DFT results

GdHO (P4/nmm)
functional: r2SCAN
magnetic moment per atom: 0.0 μB/atom

Ta3InC2S2 (P63/mmc)
functional: r2SCAN
magnetic moment per atom: 0.0 μB/atom